intermetallic FeCo<sub>2</sub>Sn<sub>4</sub> [I4/mmm]; optB88-vdW; ΔE<sub>f</sub>: 0.2 eV per atom
tantalum ruthenium silicide (TaRu<sub>5</sub>Si<sub>4</sub>) [P4/mmm], under biaxial strain of +0.75% in the (110) plane; r2SCAN+SOC; electronic density of states near the Fermi level (within about 0.2 eV): 0.354 states/eV per atom; average in-plane stress (tensile positive): 2.770 GPa